Calculated properties

AuO$_3$Ru (space group C2/m)
functional: r2SCAN
largest atomic moment: 1.21 μB
magnetisation: 0.00 T
size of the spin polarisation at Fermi level: 0.00 %
lead of parallel spins over the best other order: -93.7 meV per magnetic atom

MnNa$_3$O$_4$ (space group Pmn2$_1$)
functional: r2SCANh
band gap by r2SCANh: 3.00 eV
excess of the least direct gap over the band gap by r2SCANh: 0.04 eV

CdRh$_4$Zn$_4$ (space group I4mm)
functional: r2SCAN
density: 10.29 g/cm³
energy above competing phases: 41 meV/atom
cohesive energy: 3.55 eV/atom
states at Fermi level: 0.41 per eV per atom

Ba$_3$NiPd$_5$ (space group Imm2)
functional: PBEsol
bulk modulus: 89 GPa

CaSnO3 (space group R-3)
functional: HSE06
formation energy: -2.30 eV per atom

IrTcTi2 (space group No. 225)
functional: r2SCAN
net magnetic moment: 0.00 μB per atom

BCr$_3$Fe$_3$Si$_2$ (space group P$\bar{6}$2m)
functional: r2SCAN
largest atomic moment: 2.07 μB
magnetisation: 0.00 T
size of the spin polarisation at Fermi level: 0.00 %
lead of parallel spins over the best other order: -64 meV per magnetic atom

CoSiTe$_4$ (space group P2/m)
functional: r2SCAN+rVV10
computed band gap: 0.00 eV

As2O3 (space group P21)
functional: HSE06+D3
computed least direct gap: 4.74 eV
density: 4.16 g/cm³
energy above competing phases: 6 meV/atom
experiment: As2O3 (monoclinic, P21/c): band gap 4.0 eV; As2O3 (phase not stated): density 3.865 g/cm³ (289 K, specific gravity 60/60 F)

Ag$_3$LaSb$_2$ (space group P$\bar{3}$m1)
functional: r2SCAN+rVV10
formation energy: -0.50 eV per atom

C$_2$N$_7$NbTa$_2$Zr$_6$ (01$\bar{1}$2) surface (space group R$\bar{3}$m)
functional: r2SCAN
work function: 3.19 eV

AgFHNO$_3$ (space group P2$_1$2$_1$2$_1$)
functional: GW (G0W0 from r2SCAN)
computed band gap: 5.06 eV

CuFe2Cl6 (space group Cc)
functional: r2SCAN+U+rVV10
largest atomic moment: 3.54 μB
magnetisation: 0.00 T
lead of parallel spins over the best other order: -14 meV per magnetic atom

BiFe$_3$ (space group P6$_3$/mmc)
functional: r2SCAN
computed band gap: 0.00 eV

BiNNi$_3$ (space group P6$_3$/mmc)
functional: r2SCAN+rVV10
formation energy: 0.33 eV per atom

MnRhGa (space group P3m1)
functional: r2SCAN
shear modulus: 64 GPa
Young's modulus: 168 GPa